Mo/Hf(0001) (single adatom) by DFT (PBEsol) (remark: functionals disagree on its spin) => shortest distance to an Hf atom at the transition state of the lowest-barrier hop 2.46 Å, height above the topmost atom of the clean surface at the saddle point of the lowest-barrier hop 1.68 Å, abs(ms) of the adatom from Hirshfeld partitioning, saddle point of the lowest-barrier hop 0.00 μ_B
gas-phase dissociation Si(NMe2) → Si + NMe2 by B2GP-PLYP-D3(BJ)//ωB97X-D3(BJ) (remark: not checked against measurements) => BDE at 0 K 3.94 eV
amorphous Al2O3 with 7.2 OH per nm², reaction HfCp2Cl2 → Hf(C5H5)2Cl* + Cl* (HfCp2Cl2 = dichlorobis(cyclopentadienyl)hafnium), 1.11 nm² cell, gas at 10 Pa by transition-state theory on HSE06-D3(BJ)//r2SCAN+rVV10 (remark: r2SCAN+rVV10 missed its lab check on sticking probabilities; one patch of a glass that a learned potential made; the product can fall back, so it assumes a further step that takes 1 s; the product isn't quite the equation's; the slab has a lower form) => log10 of the net turnover frequency in s⁻¹ at 150 °C, neglecting competing reactions 1.5, log10 of the net turnover frequency in s⁻¹ at 250 °C, neglecting competing reactions 0.4, log10 of the net turnover frequency in s⁻¹ at 350 °C, neglecting competing reactions -2.0, log10 of the net turnover frequency in s⁻¹ at 450 °C, neglecting competing reactions -3.7
a-SiO₂ with a surface OH coverage of 4.1 per nm², reaction [C5H9O2]* + Ru(tmm)(CO)3 → [C5H9O2]Ru(tmm)(CO)2* + CO (Ru(tmm)(CO)3 = tricarbonyl(trimethylenemethane)ruthenium) at a full inhibitor layer of pivalic acid (bound by tBuCOOH + OH* → C5H9O2* + H2O; 2.8 per nm²), less one molecule per cell,, 1.45 nm² periodic slab model by r2SCAN+rVV10 (remark: not checked against measurements; one patch of a glass that a learned potential made; the slab has a lower form) => energy change of reaction from isolated reactants to adsorbed products 0.83 eV, reaction energy from the separated reactants to the separated products 1.05 eV
TiN(111), with a full layer of O in the places of the next N, and H on one O in three, reaction O-H* + SiMe3(NMe2) → O-SiMe3* + HNMe2 (SiMe3(NMe2) = (dimethylamino)trimethylsilane), 0.93 nm² cell, gas at 10 Pa by transition-state theory on optB88-vdW//r2SCAN+rVV10 (remark: r2SCAN+rVV10 missed its lab check on sticking probabilities; a higher saddle may lie on the way) => Arrhenius activation energy of the reaction from the adsorbed state at 250 °C 1.56 eV, log10 of the forward rate constant from the adsorbed state (s⁻¹) at 250 °C -5.1, log10 of the backward rate constant (s⁻¹) at 250 °C -2.1, log10 of the reaction probability at 250 °C -11.3
t-Hf₀.₅Zr₀.₅O₂ (space group P42/nmc) with uncompensated vacancies on 1.56% of the O sublattice, polar-phase (111) in-plane lattice, ε∥ = -2%, this phase in its lowest-energy epitaxial orientation, single quasirandom Hf₁₆Zr₁₆O₆₃ supercell by r2SCAN+rVV10 (remark: the tetragonal cell is distorted, and is tetragonal only on average) => mass density ρ 8.106 g cm⁻³, effective IR-active phonon frequency 298 cm-1
Rh(111) slab with a CHC adsorbate layer, periodic surface cell of 1.01 square nanometres by rev-vdW-DF2 (remark: the surface itself rearranges) => mean energy of formation per adsorbate from CH₄(g) and H₂(g) at 9.9 per nm² 3.49 eV
tantalum carbide (TaC) in Fm3̄m, cleavage along the (100) plane, tantalum and carbon in the top layer of each fracture surface, split between planes spaced 2.23 Å apart by r2SCAN meta-GGA (remark: not checked against measurements) => ideal work of separation to form two surfaces relaxed with (1×1) periodicity 3.32 J m-2, unrelaxed cleavage energy (total for both faces) 4.24 J m-2, critical cleavage stress σc for rigid separation 37.0 GPa, separation δ at maximum traction 0.39 Å, ideal work of separation per severed bond (no relaxation) 1.32 eV
CH₄ on the chlorinated (1̄11) surface of monoclinic HfO₂, carrying 2.3 terminal and 6.9 bridging Cl per nm², 0.76 intact molecules per nm² by r2SCAN+rVV10 => closest nonbonded contact between adsorbate H and surface Cl 3.10 Å, largest change in C–H bond distance upon adsorption 0.002 Å
gas-phase reaction SnH3(SMe) → SnH2 + MeSH by transition-state theory on ωB97M-V//PBE0-D3(BJ) (remark: not checked against measurements) => log10 of the high-pressure-limit rate constant in s⁻¹ at 200 °C -7.2, log10 of the high-pressure-limit rate constant in s⁻¹ at 300 °C -3.6, log10 of the high-pressure-limit rate constant in s⁻¹ at 400 °C -1.0
Mo adatom on Si-terminated A15 Mo3Si(110), lowest-energy termination, no surface reconstruction by RPBE (remark: the same calculation in r2SCAN missed its lab check on pure metals' adatoms; a lower path may exist; uses lower magnetic states in which it wasn't relaxed) => diffusion barrier Em perpendicular to [001] 1.77 eV, activation energy for diffusion perpendicular to [001] (formation + migration), stoichiometric crystal at 300 °C 2.94 eV
isolated He⁰–Kr⁰ atom pair, lowest-energy state found, with respect to the isolated atoms by scalar-relativistic Hartree-Fock (remark: the same calculation in r2SCAN missed its lab check on noble gases' repulsion below 80 eV) => pair interaction energy at an interatomic distance of 0.07 Å 8678.7 eV, pair interaction energy at an interatomic distance of 0.1 Å 5088.4 eV, pair interaction energy at an interatomic distance of 0.125 Å 3543.4 eV, pair interaction energy at an interatomic distance of 0.15 Å 2574.2 eV, pair interaction energy at an interatomic distance of 0.2 Å 1477.6 eV, pair interaction energy at an interatomic distance of 0.25 Å 928.5 eV